rev-vdW-DF2 run on SnCd4S3Te2 (space group No. 160) finished: enthalpy of formation = -0.44 eV/atom
PBEsol+DMFT run on Cr2Fe5Ni intermetallic (space group No. 139) finished: largest persistent d-electron local moment in the paramagnet = 1.175 μB, largest unscreened (instantaneous) d-shell local moment = 2.352 μB, mass enhancement m*/m = 2.527
RPA@r2SCAN run on BaCaO2 (space group P4/mmm) finished: enthalpy of formation = -2.82 eV/atom
DFT-r2SCAN run on NpSO5, sheet finished: E_vac − E_VBM = 7.41 eV
DFT (LDA) run on NaGaTe2 (space group R-3m) finished: calculated E_gap = 0.00 eV
DFT-r2SCAN run on Hf2TiWMoN5 (space group No. 44) finished: electronic density of states near the Fermi level (within about 0.2 eV) = 0.347 states/eV per atom
PBEsol+DMFT run on D03 GaMn3, P = 3 GPa finished: largest persistent d-electron local moment in the paramagnet = 2.186 μB, largest unscreened (instantaneous) d-shell local moment = 2.739 μB
PET-OMAD-S (machine-learned potential) run on scandium yttrium gallium nitride ScY2Ga2N5 (space group No. 44) finished: softest optical mode frequency at q = 0 (negative if unstable) = 53.64 cm-1
DFT (LDA) run on vanadium nickel germanide V6NiGe (space group No. 200) (remark: doubtful: it includes the strain energy of another functional's geometry) finished: enthalpy of formation = -0.23 eV/atom
mTASK run on PNO2F6 (space group No. 12), P = 0.5 GPa finished: calculated minimum direct energy gap = 4.767 eV
DFT-r2SCAN run on Au6ZnGa intermetallic (space group No. 65), under +1.5% shear between [010] and [100] finished: mean nearest-neighbour distance = 2.751 angstrom, shortest bond length from Zn to its first coordination sphere = 2.704 angstrom, distance from Zn to its farthest first-shell neighbor = 3.073 angstrom
DFT-PBEsol run on yttrium silicide Y3Si7 (space group No. 65), lattice parameters set to Y3Ge7 values finished: electronic density of states near the Fermi level (within about 0.2 eV) = 0.409 states/eV per atom
PET-OMAD-S (machine-learned potential) run on ZnCs2Cl3F2 (space group No. 38), -0.5% uniaxial deformation along [010] finished: mean atomic volume = 26.4 A^3/atom
DFT-PBE run on LuNi2Al3 intermetallic (space group No. 191) finished: enthalpy of formation = -0.65 eV/atom
DFT (LDA) run on Ni3AuIn2 (space group P6/mmm) (remark: without LO-TO splitting) finished: ω_max(Γ) = 257 cm-1
PET-MAD-S 1.6 (machine-learned potential) run on potassium aluminum selenide KAlSe2 (space group No. 140) finished: mean atomic volume = 26.2 A^3/atom